Simulation summary

compound	case	functional	remark	result
initially bare Ru(10-10), after adsorbing 8.7 I per nm²	reaction HI(g) → I(surface) + 1/2 H2(g), 0.92 nm² cell	r2SCAN+rVV10	this method missed its lab check; its electronic state is in doubt; r2SCAN+rVV10's magnetism here may be an artefact	mean energy of reaction for building up this coverage from zero -2.06 eV
initially bare anatase TiO₂(001) after replacing 3.1 O per nm² with S	reaction O(surface) + H2S(g) → S(surface) + H2O(g), 1.28 nm² surface cell	r2SCAN+rVV10	not checked against measurements; the starting surface has a lower form	incremental reaction energy, averaged from 1.6 per nm² up to this coverage -0.36 eV
GaAs(110) surface carrying 1.5 adsorbed fluorine atoms per nm², with no adsorbates beforehand	reaction F(g) → F(surface), 1.35 nm² surface cell	r2SCAN+rVV10	this method missed its lab check on metals; a rebuilt layer, which a real surface needn't reach	mean energy of reaction for building up this coverage from zero -4.12 eV
rearranged form of hydroxylated tetragonal SrTiO3(001), SrO-ended, with OH that bridge two Sr and lattice OH, after replacing 6.6 OH per nm² by Cl	reaction OH(surface) + 1/2 Cl2(g) → Cl(surface) + 1/2 O2(g) + 1/2 H2(g), 1.21 nm² cell	r2SCAN+rVV10	not checked against measurements; a rebuilt layer, which a real surface needn't reach	mean energy of reaction for building up this coverage from zero 0.82 eV
4H-SiC(0001) with each top Si singly capped by H, 9.2 H per nm² of which are replaced by Cl	reaction H(surface) + HCl(g) → Cl(surface) + H2(g), 0.98 nm² surface cell	rev-vdW-DF2//r2SCAN+rVV10	r2SCAN+rVV10 missed its lab check on metals; a rebuilt layer, which a real surface needn't reach; on the hexagonally stacked one of this polytype's two terraces	mean energy of reaction for building up this coverage from zero -0.65 eV; incremental reaction energy, averaged from 6.1 per nm² up to this coverage -0.31 eV
rearranged form of bare C54-TiSi2(001), after adsorbing 5.1 Br per nm²	reaction 1/2 Br2(g) → Br(surface), 1.57 nm² cell	RPBE//r2SCAN+rVV10	not checked against measurements; a rebuilt layer, which a real surface needn't reach	mean energy of reaction for building up this coverage from zero -1.96 eV; incremental reaction energy, averaged from 3.8 per nm² up to this coverage -2.10 eV
initially bare InP(110), after adsorbing 10.9 I per nm²	reaction 1/2 I2(g) → I(surface), 1.47 nm² cell	RPBE//r2SCAN+rVV10	r2SCAN+rVV10 missed its lab check on metals; a rebuilt layer, which a real surface needn't reach	mean energy of reaction for building up this coverage from zero -0.48 eV; incremental reaction energy, averaged from 8.2 per nm² up to this coverage 0.15 eV
H-covered buckled-dimer Si₀.₅Ge₀.₅(100)-p(2×2) (13.1 H per nm², starting from the bare surface)	reaction 1/2 H2(g) → H(surface), 1.23 nm² surface cell	RPBE//r2SCAN+rVV10	r2SCAN+rVV10 missed its lab check on metals; a rebuilt layer, which a real surface needn't reach; one random arrangement of the alloy	mean energy of reaction for building up this coverage from zero -0.25 eV; incremental reaction energy, averaged from 9.8 per nm² up to this coverage 0.11 eV